rhombohedral Cd5Te4S (R3m, #160) was studied in r²SCAN+rVV10, where its rms displacement along one axis at 0 K (Cd) equals 0.049 Å, its rms displacement along one axis at 0 K (Te) equals 0.044 Å and its rms displacement along one axis at 0 K (S) equals 0.056 Å.